## bare monoclinic-phase ZrO<sub>2</sub> (-111) substrate, surface Zr atom (bonded to 6 O, and to O of the adsorbate; 1.1 Å below the adsorbate-free surface's top heavy atom) beside reacted SOCl2 (split into ClOS (on O and Zr) and Cl (on Zr)), coverage 0.75 per nm²
HSE06 ΔSCF on r2SCAN+rVV10 geometries results
remark: its lab check passed, but had no case like this; other products may be lower; less sure for a transition metal in a compound
core-level Zr 3d5/2 binding-energy shift (relative to the substrate's own line): 0.22 eV